First-principles data

## cyclo[C(C(CH₃)₂)CH(O)CHC(CH₂)CHCH]* → cyclo[C(C(CH₂)(CH₃))CH(O)CHC(CH₂)CHCH]* + H* on Ru(0001)
RPBE//rev-vdW-DF2 results
remark: not checked against measurements
reaction energy (each species adsorbed separately): -0.57 eV

## bare Mo(110), reaction MoOF4 → MoOF3* + F* at a full inhibitor layer of acetylacetone (enol) (bound by Hacac → C5H7O2* + ½ H2; 3.3 per nm²), 1.54 nm² cell
r²SCAN+rVV10 results
remark: not checked against measurements; other bonds change too
reaction energy (from the separated reactants to the adsorbed products): -1.30 eV